With r²SCAN, we obtain for the interface between crystalline IrZn and a-Al₂O₃ (remark: a learned potential made the glass; this method failed its lab check) an EWF of 4.984 eV.
With r²SCAN, we obtain for the interface between crystalline Ni₃Ru and a-Al₂O₃ (remark: a learned potential made the glass; this method failed its lab check) an EWF of 4.853 eV.
With r²SCAN, we obtain for the interface between crystalline PdTc and a-HfO₂, with 4.5 interfacial O atoms per nm² (remark: a learned potential made the glass; this method failed its lab check) an EWF of 5.156 eV.
With r²SCAN, we obtain for the interface between crystalline Au₃Cu and a-Al₂O₃, with 7 interfacial O atoms per nm² (remark: a learned potential made the glass; this method failed its lab check) an EWF of 6.738 eV.
With r²SCAN, we obtain for the interface between crystalline TiZrN₂ and a-HfO₂ (remark: a learned potential made the glass; this method failed its lab check) an EWF of 3.509 eV.
Calculations on the interface between largely disordered Ni₃Hf and a-HfO₂ with r²SCAN (remark: a learned potential made the glass; this method failed its lab check) yield an EWF of 3.778 eV.
Calculations on the interface between largely disordered Au₃Ba and a-ZrO₂, with 7 interfacial O atoms per nm² with r²SCAN (remark: a learned potential made the glass; this method failed its lab check) yield an EWF of 5.566 eV.
With r²SCAN, we obtain for the interface between crystalline MoWN₂ and a-HfSiO₄, with 7 interfacial O atoms per nm² (remark: a learned potential made the glass; this method failed its lab check) an EWF of 4.826 eV.
Calculations on the interface between crystalline Mo₃HfN₄ and a-Al₂O₃, with 2 interfacial O atoms per nm² with r²SCAN (remark: a learned potential made the glass; this method failed its lab check) yield an EWF of 4.606 eV.
Calculations on the interface between Pb₃Mo and a-HfO₂ with r²SCAN (remark: a learned potential made the glass; this method failed a lab check: effective work function on HfO₂) yield an EWF of 4.131 eV.
Calculations on crystalline Hf3WC4 on amorphous HfO2 with 2 O/nm² between them with r²SCAN (remark: a learned potential made the glass; this method failed its lab check) yield an EWF of 4.741 eV.
With r²SCAN, we obtain for the interface between largely disordered Zn₃Nb and a-Al₂O₃ (remark: a learned potential made the glass; this method failed its lab check) an EWF of 4.008 eV.
With r²SCAN, we obtain for the interface between TaTi and a-HfSiO₄ (remark: a learned potential made the glass; this method failed a lab check: effective work function on HfO₂) an EWF of 3.985 eV.
With r²SCAN, we obtain for SrW on amorphous Al2O3 (remark: a learned potential made the glass; this method failed a lab check: effective work function on HfO₂) an EWF of 3.250 eV.
Calculations on Rh3Ir on amorphous ZrO2 with r²SCAN (remark: a learned potential made the glass; this method failed a lab check: effective work function on HfO₂) yield an EWF of 4.799 eV.
With r²SCAN, we obtain for crystalline Ta3W on amorphous HfO2 (remark: a learned potential made the glass; this method failed its lab check) an EWF of 3.849 eV.
With r²SCAN, we obtain for Mo3Ti on amorphous ZrO2 (remark: a learned potential made the glass; this method failed a lab check: effective work function on HfO₂) an EWF of 3.990 eV.
With r²SCAN, we obtain for the interface between crystalline Ti₃AlC₄ and a-ZrO₂ (remark: a learned potential made the glass; this method failed its lab check) an EWF of 3.790 eV.
Calculations on crystalline Mo3TiC4 on amorphous ZrO2 with 2 O/nm² between them with r²SCAN (remark: a learned potential made the glass; this method failed its lab check) yield an EWF of 4.879 eV.
Calculations on crystalline VN on amorphous Al2O3 with 4.5 O/nm² between them with r²SCAN (remark: a learned potential made the glass; this method failed its lab check) yield an EWF of 5.719 eV.
Calculations on Pb3Ta on amorphous SiO2 with r²SCAN (remark: a learned potential made the glass) yield an EWF of 3.998 eV, a work function of the metal surface exposed by separating the interface of 3.906 eV and a work of separation W_sep without relaxation of 0.067 J/m².
With r²SCAN, we obtain for largely disordered Zr3Sr on amorphous Al2O3 with 2 O/nm² between them (remark: a learned potential made the glass; this method failed its lab check) an EWF of 3.296 eV.
Calculations on the interface between crystalline Tc and a-HfO₂ with r²SCAN (remark: a learned potential made the glass; this method failed its lab check) yield an EWF of 4.236 eV.
Calculations on the interface between Sc₃Nb and a-HfO₂ with r²SCAN (remark: a learned potential made the glass; this method failed a lab check: effective work function on HfO₂) yield an EWF of 3.342 eV.
With r²SCAN, we obtain for the interface between Be₃Zr and a-ZrO₂ (remark: a learned potential made the glass; this method failed a lab check: effective work function on HfO₂) an EWF of 3.727 eV.
With r²SCAN, we obtain for the interface between crystalline MgMo and a-Al₂O₃ (remark: a learned potential made the glass; this method failed its lab check) an EWF of 3.527 eV.
With r²SCAN, we obtain for the interface between largely disordered Zn and a-Al₂O₃, with 4.5 interfacial O atoms per nm² (remark: a learned potential made the glass; this method failed its lab check) an EWF of 4.748 eV.
Calculations on the interface between crystalline V₃AlN₄ and a-Al₂O₃ with r²SCAN (remark: a learned potential made the glass; this method failed its lab check) yield an EWF of 3.485 eV.
With r²SCAN, we obtain for the interface between crystalline WZr and a-Al₂O₃, with 4.5 interfacial O atoms per nm² (remark: a learned potential made the glass; this method failed its lab check) an EWF of 3.911 eV.
With r²SCAN, we obtain for the interface between crystalline HfTi and a-Al₂O₃ (remark: a learned potential made the glass; this method failed its lab check) an EWF of 3.396 eV.
Calculations on the interface between AlMn and a-HfSiO₄ with r²SCAN (remark: a learned potential made the glass; this method failed a lab check: effective work function on HfO₂) yield an EWF of 3.819 eV.
Calculations on the interface between Mn₃Ta and a-HfO₂ with r²SCAN (remark: a learned potential made the glass; this method failed a lab check: effective work function on HfO₂) yield an EWF of 3.825 eV.